Task: estimate the LAK on r²SCAN geometries result for an In atom (neighbours O at 2.09, 2.11, 2.16 and 2.28 Å; nearest metal Ga at 2.81 Å; 3.17 Å from the defect) with the most spin in its sphere at an O vacancy (charge +1; the missing O was bonded to 2 In, 1 Ga and 1 Zn; nearest metals Ga at 2.2 Å, Zn at 2.2 Å, In at 2.4 Å, In at 2.7 Å and In at 3.2 Å) in amorphous multicomponent oxide with In, Ga and Zn cations in a mole ratio of 2:1:1 (remark: not checked against measurements; a learned potential made the glass; the isotropic part lacks core polarization; this form is never the stable one in HSE06).
Answer: A_iso(¹¹⁵In) 3906 MHz, ¹¹⁵In hyperfine coupling tensor principal component (smallest in magnitude) 3820 MHz, principal hyperfine parameter A_ii of ¹¹⁵In (second largest in magnitude) 3828 MHz and largest-magnitude eigenvalue of the In-115 hyperfine matrix 4069 MHz

Task: estimate the LAK on r²SCAN geometries result for an In atom (neighbours O at 2.11, 2.18, 2.28, 2.31, 2.35, 2.43 and 2.58 Å; nearest metal In at 3.03 Å; 4.6 Å from the defect) at an O vacancy (charge +1; the missing O was bonded to 2 In and 1 Ga; nearest metals In at 1.8 Å, In at 2.2 Å, Ga at 2.8 Å, In at 3.2 Å and In at 3.5 Å) in amorphous multicomponent oxide with In, Ga and Zn cations in a mole ratio of 10:1:1 (remark: not checked against measurements; a learned potential made the glass; it may ionize in a larger cell; the isotropic part lacks core polarization; this form is never the stable one in HSE06).
Answer: A_iso(¹¹⁵In) 54.9 MHz, ¹¹⁵In hyperfine coupling tensor principal component (smallest in magnitude) 54.3 MHz, principal hyperfine parameter A_ii of ¹¹⁵In (second largest in magnitude) 54.7 MHz and largest-magnitude eigenvalue of the In-115 hyperfine matrix 55.7 MHz

Task: estimate the LAK on r²SCAN geometries result for an In atom (neighbours O at 2.00, 2.05, 2.07 and 2.08 Å; nearest metal Ga at 3.17 Å; 2.9 Å from the defect) at an O vacancy holding one H (charge 0; as H on metal; the missing O was bonded to 2 In and 1 Zn; nearest metals Zn at 1.9 Å, In at 1.9 Å, In at 2.9 Å, In at 2.9 Å and Ga at 3.2 Å) in amorphous In-Ga-Zn oxide (In:Ga:Zn = 4:2:3) (remark: not checked against measurements; a learned potential made the glass; the isotropic part lacks core polarization; this form is never the stable one in HSE06).
Answer: A_iso(¹¹⁵In) -33.8 MHz, ¹¹⁵In hyperfine coupling tensor principal component (smallest in magnitude) -32.8 MHz, principal hyperfine parameter A_ii of ¹¹⁵In (second largest in magnitude) -33.1 MHz and largest-magnitude eigenvalue of the In-115 hyperfine matrix -35.7 MHz

Task: estimate the HSE06 on r²SCAN geometries result for an In atom (neighbours O at 2.05, 2.08, 2.12 and 2.33 Å; nearest metal In at 3.26 Å; 2.1 Å from the defect) with the most spin in its sphere at an O vacancy with one H 3.3 Å away (charge 0; as H on metal; the missing O was bonded to 3 In; the metals nearest to the vacant site are In at 1.6 Å, In at 2.1 Å, In at 2.4 Å, In at 3.1 Å and In at 3.8 Å) in amorphous In2O3 (remark: not checked against measurements; a learned potential made the glass; this method's Ga and In couplings were 30 to 70% too small in two measured radicals; the isotropic part lacks core polarization; this form is never the stable one in HSE06).
Answer: A_iso(¹¹⁵In) 1706 MHz, ¹¹⁵In hyperfine coupling tensor principal component (smallest in magnitude) 1639 MHz, principal hyperfine parameter A_ii of ¹¹⁵In (second largest in magnitude) 1641 MHz and largest-magnitude eigenvalue of the In-115 hyperfine matrix 1837 MHz